With r²SCAN ΔSCF on r²SCAN+rVV10 geometries, we obtain for a surface O atom (bonded to H and Si, and to Hf of the adsorbate; level with the adsorbate-free surface's top heavy atom) beside the adsorbed product of the step O-HfCl3* + MeNH2 → O-HfCl2(NHMe)* + HCl (earlier: HfCl4 binds at O-H and loses Cl as HCl) on α-cristobalite SiO2(101) with 4.9 single silanols per nm² (coverage 0.61 per nm²) (remark: its lab check passed, but had no case like this; the product may have lower forms) an O 1s binding energy (referenced to the vacuum level of the adsorbate-free surface, calibrated to one measured line) of 539.56 eV, an O 1s binding energy shift relative to the substrate peak of 1.59 eV, an initial-state O 1s chemical shift referenced to the substrate signal of 1.43 eV and a final-state contribution to the O 1s core-level shift relative to the substrate peak of 0.16 eV.